DFT results

r2SCAN gives orthorhombic Ni₅B₃ (Amm2, No. 38) a heat of formation of -0.2 eV/atom.

r2SCAN+rVV10 gives the (110) surface of Hg2SnSiAs4 (I-4) a γ_surf of 0.6 J/m².

r2SCAN+rVV10 gives the (011̄8) surface of rhombohedral Ba₂Sb₂Te₃ (R3̄m, No. 166) a γ_surf of 0.4 J/m².

PBEsol+DMFT at 600 K with a fixed double counting, paramagnetic predicts that Nb5Ga3 (I4/mcm) (double counting: fixed, bands: pbesol, kelvin: 600) has a DMFT gap in the paramagnetic phase of 0.0 eV, a DFT+DMFT mass enhancement factor of 1.10, an electronic specific heat coefficient γ per formula unit from dynamical mean-field theory of 12.5 mJ/(mol K²), a maximum persistent local magnetic moment along one axis in the paramagnetic state (DMFT) of 0.10 μB and a maximum instantaneous local moment along a single axis (DMFT) of 1.74 μB. In experiments on Nb5Ga3 (tetragonal, I4/mcm), the band gap is 0 eV (a metal, no gap).